Computed values

formula, space group, system, functional, remark, result
Al2SbP, I-42d, -, r²SCAN, -, E_onset (α = 10 μm⁻¹) 2.651 eV; reflectance at 589 nm 30.59 %; real refractive index (589 nm) 3.465; imaginary part of the refractive index at 589 nm 0.186; real refractive index (193 nm) 1.283; imaginary part of the refractive index at 193 nm 2.528
AgInSn, "F-43m, no. 216", -, LDA, without LO-TO splitting, ω_max(Γ) 148 cm⁻¹
Al4CdCoO8, "F-43m, no. 216", -, PBEsol+DMFT, -, theoretical energy band gap 5.1 eV
Fe4GaOs2Sn, "Amm2, no. 38", -, GGA-PBEsol, -, heat of formation 0.1 eV per atom
alpha-tantalum hemicarbide, -, +3% (11-20) biaxial strain, GW (G0W0@PBEsol), -, DOS within ~0.2 eV of E_F 0.220 states/eV per atom
ordered Ge0.9Sn0.1, "I-4, no. 82", -, GFN1-xTB (tight binding), without LO-TO splitting, ω_max(Γ) 233 cm⁻¹
Sn3Ti4V, "I4/mmm, no. 139", -, GGA-PBEsol, -, lowest zone-centre optic mode frequency (negative when imaginary) 96.95 cm⁻¹
Ba2H3In3Sn3Sr, "R3, no. 146", -, HSE, -, theoretical lowest direct bandgap 0.985 eV; median of the energy distribution of optical transitions 2.962 eV
Br4Cs2Pb, "C2/m, no. 12", at the lattice parameters of Rb2PbBr4, HSE, -, theoretical energy band gap 3.9 eV
BaFeLaMg2, "P4/mmm, no. 123", -, GGA-PBEsol, -, theoretical energy band gap 0.0 eV
Cs3OsS4, I4/mmm, -, TASK, -, DOS within ~0.2 eV of E_F 0.648 states/eV per atom; electron spin polarization in an energy window around E_F 96.12 %; largest on-site spin moment 0.919 μB
ScFeC2, Amm2, +0.8% biaxial strain in the (001) plane, GGA-PBEsol, -, magnetic moment per atom 0.2 μB per atom
CuMn7N2, "P4/mmm, no. 123", -, r²SCAN, -, unit cell dimension a 3.950 Å; lattice constant c 7.983 Å; crystallographic density D_x 6.348 g/cm³; avg. NN distance r_NN 2.140 Å
Ca2Lu2O5, P4/mmm, -, WC, -, mean atomic volume 15 Å³/atom
Al4CoNi2Ru, "Amm2, no. 38", -, r²SCAN, doubtful: it includes the strain energy of another functional's geometry, heat of formation -0.7 eV per atom
C4Cr2MoTa, "Pmm2, no. 25", -, HSE, -, theoretical energy band gap 0.0 eV
BiPb2Se6Ti, "R-3, no. 148", -, PET-OMat-S (machine-learned potential), -, heat of formation -0.5 eV per atom
As2BIn2Sb, "Imm2, no. 44", +0.5% uniaxial deformation along [100], LDA, -, DOS within ~0.2 eV of E_F 0.120 states/eV per atom
CdTiO3, I4/mcm, -, TASK, doubtful, hole effective mass m_h* harmonically averaged over directions 1.933 m_e
Sb2TaTi5, "P-4m2, no. 115", +1% uniaxial deformation along [001], v2-sregTM, -, theoretical energy band gap 0.0 eV
MoNb10, "C2/m, no. 12", P = 4 GPa, GGA-PBEsol, -, mean atomic volume 17 Å³/atom
CuPt12Re3, "P4/mmm, no. 123", -, r2SCAN+rVV10, -, mean atomic volume 15 Å³/atom
Fe3In2Si4, "Cmcm, no. 63", -, HISS, -, mean atomic volume 13 Å³/atom
MoPt4Se10, "C2/m, no. 12", -, MVS, -, DOS within ~0.4 eV of E_F 0.204 states/eV per atom; electron spin polarization in an energy window around E_F 55.94 %; largest on-site spin moment 2.072 μB